Computed values

With DFT-r2SCAN, we obtain for the (110) surface of V8Au [I4/mmm] (18.8 Å film) a surface energy of 3.2 J/m2. Calculations on the (001) surface of Ba2CuO4 [I4/mmm] (12.8 Å film) with r2SCAN+D3(BJ)-ATM yield a surface energy of 0.5 J/m2. Calculations on the (100) surface of calcium nickel oxide (CaNi2O5) [Pmmn] (3.6 Å film) with DFT-r2SCAN yield a surface energy of 0.6 J/m2. With DFT-r2SCAN, we obtain for the (10-10) surface of Mn2Co3Ge [P-3m1] (10.4 Å film) (remark: doubtful: it includes the strain energy of another functional's geometry) a surface energy of 2.5 J/m2. With EAM (force field), we obtain for the (110) surface of Au-Cu compound AuCu4 [I4/mmm] (7.7 Å film) a surface energy of 1.4 J/m2. When Cu0.8Au0.2 (alloy) is measured, the mean surface energy is 1.16 J/m² (1123 K). Calculations on the (010) surface of La-Cu-Sn compound La2CuSn6 [Amm2] (6.7 Å film) with DFT-HSE06 (remark: doubtful: it includes the strain energy of another functional's geometry) yield a surface energy of 0.8 J/m2. With DFT-r2SCAN, we obtain for the (100) surface of Ti-Rh compound TiRh5 [Cmmm] (3.8 Å film) a surface energy of 2.7 J/m2. Calculations on the (100) surface of ordered In0.8Al0.2P0.8Sb0.2 [I-4m2] (8.4 Å film) with PET-OMat-S (machine-learned potential) yield a surface energy of 0.5 J/m2. Calculations on the (110) surface of gold aluminum sulfide (AuAlS2) [P2/c] (12.6 Å film) with DFT (LDA) (remark: doubtful: it includes the strain energy of another functional's geometry) yield a surface energy of 0.9 J/m2. With DFT-HSE06, we obtain for the (010) surface of scandium iron carbide (Sc2FeC2) [C2/m] (9.2 Å film) (remark: doubtful: it includes the strain energy of another functional's geometry) a surface energy of 1.3 J/m2. With DFT-r2SCAN, we obtain for the (010) surface of Hg3 Se1 Te2 [Imm2] (6.8 Å film) a surface energy of 0.2 J/m2. With EAM (force field), we obtain for the (10-10) surface of Pd3AgCu2 [P-3m1] (7.1 Å film) a surface energy of 1.6 J/m2. With DFT-r2SCAN, we obtain for the (100) surface of AuGa [Pnma] (9.1 Å film) a surface energy of 0.9 J/m2. With optB88-vdW, we obtain for the (010) surface of niobium(IV) oxide (NbO2) [P-1] (8.6 Å film) (remark: doubtful: it includes the strain energy of another functional's geometry) a surface energy of 1.1 J/m2. Calculations on the (110) surface of Nb-Ir compound Nb8Ir [I4/mmm] (13.7 Å film) with PET-OMAD-S (machine-learned potential) yield a surface energy of 2.4 J/m2. With HISS, we obtain for the (001) surface of Cr-Ni compound CrNi2 [I4/mmm] (21.3 Å film) (remark: doubtful: it includes the strain energy of another functional's geometry) a surface energy of 2.1 J/m2.